{"compound": "bixbyite Al2O3", "space_group": "Ia-3", "system": "compare: structure", "method": "RPBE against the same structure relaxed again", "RPBE energy relative to the lower-energy structure reported for its trial [meV atom⁻¹]": 24}